DFT results

Formula  Symmetry  System  Method  Remark  Result
MoAl3Cu2  Imm2  -  PET-OMat-S (machine-learned potential)  doubtful: the cell and its end members may not have kept one structure  mixing energy relative to MoAl5 and MoCu5 in the R32 structure -156.4 meV/atom
tetragonal Al2 Ni1  I4/mmm  Si_Al (10-fold site), sublattice concentration 1/20  MACE-MPA-0 (machine-learned potential)  -  substitutional energy 0.02 eV
hexagonal Ag3 Pd1  P6_3/mmc  neutral Ag_Pd, 24-atom simulation cell, Pd-rich chemical potentials  HSE06  doubtful: it includes the strain energy of another functional's geometry  formation enthalpy 0.50 eV
monoclinic Br4 K1 Rb2 Tl1  P2/m  neutral V_Br (next to 2 K, 3 Rb and 1 Tl), cell size N_atoms = 32  HSE06  -  computed largest gap near E_F 3.264 eV; computed energy gap between occupied and unoccupied states 0.860 eV; net μ_spin per cell 1 μB; maximum local spin moment 0.113 μB
tetragonal Bi1 Li1 Sr1  P4/nmm  (100) surface, thickness t = 4.8 Å  r2SCAN  -  surface formation energy 0.65 J/m²
tetragonal Ag2 Be1 Ge1 Se4  I-4  P_Se, sublattice concentration 1/16  PET-OMat-S (machine-learned potential)  -  substitutional energy 0.97 eV
orthorhombic iridium tetrafluoride  Fdd2  (100) surface, thickness t = 14.0 Å  PBEsol  -  IP 7.25 eV
monoclinic Bi4 S1 Se4 Te1  C2/m  -  r²SCAN+rVV10  -  average distance from Bi to its 6 nearest neighbors 2.990 Å
monoclinic Ag1 O2 Pt1  P2/m  Hg_Ag (site 2 of 2), sublattice concentration 1/6  r2SCAN  -  substitutional energy 0.71 eV
Pd25Ge9  P-3  Al substituting for Ge (8-fold site), 1 in 9  r²SCAN+rVV10  -  substitutional energy -0.61 eV
tetragonal Ag1 Ni1 Pd6  P4/mmm  neutral V_Pd (next to 4 Ag and 8 Pd), cell size N_atoms = 32  PBEsol  -  mean radial shift ⟨Δr⟩ of the defect's first neighbours (negative if inward) -0.036 Å; largest host-atom relaxation distance 0.108 Å
MgCdIn4O8  R3m  neutral Mg interstitial, 28-atom cell  r2SCAN  -  computed largest gap near E_F 1.359 eV; computed energy gap between occupied and unoccupied states 0.000 eV
AgCu3  Imma  (110) surface, 7.9 Å film  PBEsol  -  E_vac − E_F 4.49 eV
cubic Co5 Hf1  F-43m  -  r2SCAN  -  density of states within about 0.4 eV of the Fermi energy 1.020 states/eV per atom; spin polarization around the Fermi energy -61.00 %; maximum local spin moment 1.871 μB
triclinic Cl6 Hg1 K2 Mn1  P-1  -  HSE06  not the ground state  E_form -1.53 eV atom⁻¹
orthorhombic Mg1 Ru1 Si4  Fmmm  neutral Si_Ru, cell size N_atoms = 24  r2SCAN  -  mean radial shift ⟨Δr⟩ of the defect's first neighbours (negative if inward) 0.044 Å; largest host-atom relaxation distance 0.095 Å
rhombohedral Ag1 Au1 Ba1 Mg1  R3m  (11-20) surface, thickness t = 9.5 Å  LDA  -  density of states within about 0.2 eV of the Fermi energy 0.503 states/eV per atom
tetragonal Ba1 Bi8 Ca3 Mg4  I4mm  -  r2SCAN  -  mixing energy relative to BaMgBi2 and CaMgBi2 in the P4/nmm structure 8.518 meV/atom
monoclinic Ge2 Ni1 Pt1  P2_1/m  -  PBEsol  -  atomic volume 14.7 Å³ per atom
hexagonal Ca1 Ga1 Pt1  P-6m2  -  optPBE-vdW  -  density of states within about 0.4 eV of the Fermi energy 0.553 states/eV per atom
monoclinic Co3 Hf2 Si4  P2_1/c  neutral V_Hf, 36-atom cell, μ_i = μ_i(pure element)  HSE06  doubtful: it includes the strain energy of another functional's geometry  formation enthalpy 3.99 eV
monoclinic Bi1 In1 Se2  Cm  -  PBEsol  -  Voigt–Reuss–Hill shear modulus 15.31 GPa; modulus of elasticity (Hill average) 40.12 GPa; Voigt-Reuss-Hill Poisson ratio ν_VRH 0.311; longitudinal acoustic velocity (polycrystalline average) 2.805 km/s; aggregate shear-wave velocity V_S 1.470 km/s; Debye temperature (elastic) 160.8 K
ScPt2Zn3  P6/mmm  Ti substituting for Sc, 1 in 6  PBEsol  doubtful  net μ_spin per cell 0.255 μB
orthorhombic Ge2 Ni1 Y1  Cmcm  (100) surface, thickness t = 10.1 Å  LDA  doubtful: it includes the strain energy of another functional's geometry  surface formation energy 1.56 J/m²